DFT results

The point defect Er_Zn in ordered ZnSe₀.₂₅S₀.₇₅ in P4̄3m (an ordered alloy) was studied in r2SCAN with HSE06 band edges (remark: a charge may not be stable; the carriers may be the host's own; a further charge may be stable; this method missed its lab check), where its highest stable charge equals 1 e.
Within ωB97M-V/SMD//B3LYP-D4, the aqueous cleavage of the Si-O bond of SiF-O at a corner of the cage Si4O6, whose other corners bear H (a cluster model of SiO2) by F⁻ (3 further explicit waters, etchant at 1 mol/L, associative path) (remark: this method missed its lab check) is found to have a gas-phase electronic part of the Gibbs energy barrier at 25 °C of -37.6 kJ/mol, a continuum solvation part of the Gibbs energy barrier at 25 °C of 11.3 kJ/mol, a zero-point part of the Gibbs energy barrier at 25 °C of 6.8 kJ/mol and a thermal enthalpy part of the Gibbs energy barrier at 25 °C of 0.2 kJ/mol.
Within PBEsol on HSE06 geometries, a C vacancy (charge +2; 3.7 Å into the 4H-SiC from the interface; nearest its centre are Si at 2.0 Å, Si at 2.0 Å and Si at 2.0 Å) in a stack of SiO2 on 4H-SiC(1-100) (remark: atoms' shifts narrowly missed their lab check; one small model of the interface) is found to have an initial-state Si 2p binding-energy shift caused by the defect (mean over 2 atoms 2.0 Å from the defect's centre, the lower in value of 2 sorts there) of 1.40 eV, an initial-state Si 2p binding-energy shift caused by the defect (one atom 2.0 Å from the defect's centre, the higher in value of 2 sorts there) of 1.49 eV, an initial-state Si 2p binding-energy shift caused by the defect (one atom 2.1 Å from the defect's centre) of 1.58 eV, an initial-state C 1s binding-energy shift caused by the defect (one atom 3.0 Å from the defect's centre) of 1.13 eV, an initial-state C 1s binding-energy shift caused by the defect (mean over 3 atoms 3.1 Å from the defect's centre, the 3rd highest in value of 3 sorts there) of 1.03 eV and an initial-state C 1s binding-energy shift caused by the defect (mean over 6 atoms 3.1 Å from the defect's centre, the 2nd highest in value of 3 sorts there) of 1.09 eV.
Within PBEsol ΔSCF on r2SCAN+rVV10 geometries, an N atom (in H3N2; bonded to 2 H and N, and to Al of the surface) of the adsorbed product of the step N2H4 → NHNH2* + H* (N2H4 dissociates at a bond to H) on clean Al(111) surface (coverage 0.91 per nm²) (remark: not checked against measurements; the product may have lower forms) is found to have a core-level N 1s binding-energy shift (relative to N bonded to 2 H and N in gaseous N2H4, after adding the adsorbate-free surface's work function) of -0.87 eV.
Within ωB97M-V//ωB97X-D3(BJ), the gas-phase dissociative ionization e⁻ + BH(iPr)2 → B(iPr)2⁺ + H + 2 e⁻ (remark: not checked against measurements) is found to have a thermochemical threshold energy at 0 K of 10.03 eV.
Within r2SCAN on rescaled RPBE geometries, He trapped at a vacancy in Co in P63/mmc (ferromagnetic, He next to 12 Co, including the vacancy's formation, He taken from He gas) (remark: not checked against measurements; this functional tends to overestimate metals' moments) is found to have a solution energy (without zero-point energy) of 4.10 eV and a solution energy (with zero-point energy from RPBE) of 4.17 eV.
Nb on Pb's site in Pb2ZrTiO6 in R3m (on the 3a site with 9 O neighbours at a mean 2.77 Å) was studied in DD-RSH-CAM (remark: a lower state may be missing; less sure for a partly filled d or f shell), where its transition level above valence band (+3/+2) equals 2.56 eV and its transition level below conduction band (+3/+2) equals 1.86 eV.
Within optB88-vdW//rev-vdW-DF2, the reaction (MeCp)* → cyclo[C(CH2)CHCHCHCH]* + H* on Si-terminated HfSi(210) (axes b < c < a) (remark: not checked against measurements) is found to have a reaction energy (each species adsorbed separately) of 0.34 eV.
Within r2SCAN+rVV10, the band of the antisymmetric C-H stretch of CH3 bonded to C (4 modes per cell) at the reacting site after the step ZnEt* → Zn* + Et* (earlier: ZnEt2 dissociates at its bond to Et) on clean Ir(111) surface (1.0 nm² cell) (remark: not checked against measurements; noisy force constants; the product may have lower forms) is found to have an infrared intensity (per cell, field normal to the surface) of 35 km/mol.
A Si_Al-Nᵢ pair in AlN (charge +1, spin 1/2, about Cs symmetry, nucleus: Al with 5 N at 1.85 to 2.20 Å, 2.2 Å from the atom with the most spin, mean of 2 alike) was studied in DD-PBE0 on HSE06 geometries, where its quadrupole coupling eQVzz/h of ²⁷Al equals 12.3 MHz and its net spin on the atom (in its Voronoi cell) equals 0.018 electrons.
an isolated Sb adatom on Ta(100) was studied in r2SCAN+rVV10, where its distance to the nearest Ta atom (at the easiest hop's saddle) equals 2.75 Å, its height above the clean surface's outermost atom (at the easiest hop's saddle) equals 2.35 Å, its Bader charge (at the easiest hop's saddle) equals -0.81 e and its magnitude of its Hirshfeld spin moment (at the easiest hop's saddle) equals 0.00 μB.
Within PBEsol on r2SCAN+rVV10 geometries, a wurtzite Ga₀.₆₇Sc₀.₃₃N(0001) capacitor with short-circuited Rh(111) electrodes (8 cation planes thick, ordered alloy with zigzag chains of the rarer cation, fcc Rh strained to fit the film, abrupt single-domain model) (remark: the same calculation in HSE06 missed its lab check) is found to have an electron barrier (interface that the polarization points away from) of 1.60 eV, an electron barrier (interface that the polarization points toward) of 1.88 eV, a hole barrier (interface that the polarization points away from) of 1.46 eV and a hole barrier (interface that the polarization points toward) of 1.17 eV.
A Zr atom (bonded to 4 Cl, and to Ge of the surface) of intact adsorbed ZrCl4 on bare Ge(100) p(2×2) surface with tilted dimers (coverage 0.78 per nm²) was studied in r2SCAN ΔSCF on r2SCAN+rVV10 geometries (remark: not checked against measurements; less sure for a transition metal in a compound), where its initial-state part of the Zr 3d5/2 shift (relative to Zr bonded to 4 Cl in gaseous ZrCl4) equals -0.57 eV.
Within DFT (r2SCAN), InGaZnO₄ (R3m) containing 1.4×10²¹ cm⁻³ of Lu_Ga defects (11.1% of Ga sites) (crystal with Ga and Zn in separate layers, periodic array of neutral dopants, at the undoped r2SCAN lattice) (remark: not checked against measurements) is found to have a mean linear lattice strain if the cell were freed of 0.464 %, a lattice strain along c if the cell were freed of 0.491 %, a lattice strain perpendicular to c if the cell were freed of 0.450 %, a linear lattice strain per dopant density of 3.40 Å³ and a theoretical change in the band gap from the dopants' lattice strain alone of -0.054 eV.
Within B3LYP-D4/C-PCM, the fourth transition state in the aqueous oxidation of the In-N bond of In(OH)2(H2O)-NH2 (a cluster model of InN) by Br2 (3 further explicit waters, etchant at 1 mol/L, multistep oxidation; at this point: In-N breaks) is found to have a magnitude of the imaginary frequency of 104 cm-1.
A C atom (bonded to 3 H and N; one of 8 alike) of intact adsorbed Hf(NMe2)4 on clean surface of InGaZnO₄ in the amorphous phase (coverage 0.86 per nm²) was studied in PBEsol ΔSCF on r2SCAN+rVV10 geometries (remark: not checked against measurements; one small patch, and a learned potential made the glass; partly dissociated, with a bond stretched by over 18%), where its core-level C 1s binding-energy shift (relative to C bonded to 3 H and N in gaseous Hf(NMe2)4, a mean over 8 such atoms) equals 0.55 eV.